First-principles data

## Sc₃CoC₄ deposited on GaAs(001)
r2SCAN with HSE06 band edges results
remark: this method failed its lab check
Φ_Bn: 0.56 eV
Φ_Bp: 0.66 eV